With DFT (LDA), we obtain for AlGaInO6Sc in R3 a G_VRH of 95.26 GPa, a Hill Young's modulus EH of 248.9 GPa, a C11 of 368.8 GPa, a C12 of 173.8 GPa, a C13 of 133.2 GPa and a C33 of 321.2 GPa. Calculations on the (11-20) ordered Ta0.5Nb0.5N surface in P-6m2 (8.8 Å thick film) with DFT (LDA) yield a D(E) averaged from about 0.2 eV below to about 0.2 eV above EF of 0.485 states/eV per atom. Calculations on a neutral Al vacancy (V_Al) (site 1 of 3) in ordered Al1.5Ga0.5O3 in R3 (periodic cell with 40 atoms) with DFT (LDA) yield a net μ_spin per cell of 3 μ_B and a largest atomic spin magnetic moment of 0.431 μ_B. Calculations on Mg2ZnCd5O8 in Cm with DFT (r2SCAN) yield a mh* (harmonic average over directions) of 0.677 m_e and an enthalpy of mixing ΔH_mix from the Cmc21 end members MgZn3O4 and MgCd3O4 of 6.929 meV per atom. With DFT (LDA), we obtain for the (11-20) surface of SnSiGe2 in R3m (6.2 Å film, hydrogen-capped) an EA of 3.63 eV. Calculations on a sheet of beta-MgCl2 in P-3m1 (2 layers) with DFT (LDA) yield a cleaving energy of 0.17 J m⁻². With r2SCAN+SOC, we obtain for a sheet of SnCuO2 in P4mm (4 layers) (remark: doubtful) a D(E) averaged from about 0.2 eV below to about 0.2 eV above EF of 0.275 states/eV per atom. With PBE+D3, we obtain for a sheet of alpha-AgF2 in Pbca (2 layers) a D(E) averaged from about 0.2 eV below to about 0.2 eV above EF of 0.632 states/eV per atom. Calculations on B3C6N2P in P1 with WC (remark: doubtful: it includes the strain energy of another functional's geometry) yield an enthalpy of mixing ΔH_mix from the Pmm2 end members BC2N and BC2P of 110.0 meV per atom. With DFT-PBEsol, we obtain for the (101) Cu2GeSe4 surface in I-42m (9.5 Å thick film) a work function of 5.39 eV. Calculations on a (001)-oriented slab of CZr (~9 Å thick, outermost Zr replaced by Ta) with DFT-PBE yield a mean nearest-neighbour distance of 2.194 Å, a thickness d from the bottommost to the topmost atom of 6.932 Å and a first-neighbor distance from a substitutional site to the film's host atoms of 2.043 Å. Calculations on neutral C at an interstitial site (C_i) in EuGe2-type CaSi2 (periodic cell with 27 atoms) with DFT-PBEsol yield a displacement d_max of the most displaced host atom of 0.654 Å. Calculations on a neutral In vacancy (V_In) in a sheet of BiInSe3 (35-atom supercell, referenced to the pure elements) with DFT-PBE (remark: doubtful: it includes the strain energy of another functional's geometry) yield a ΔEf of 3.98 eV. With DFT (LDA), we obtain for Li2KAgF4 in I-4 (remark: doubtful: it relaxed to a cell whose proportions differ from the given one's by over 8%) an incompressibility of 54 GPa. With DFT (LDA), we obtain for the (11-20) surface of In2AlSb3 in P3m1 (4.5 Å film) an ionisation energy of 4.99 eV. Calculations on an atomically thin sheet of CdCl2 in R-3m (layer count 1) with PBE+D4 yield a cleaving energy of 0.19 J m⁻².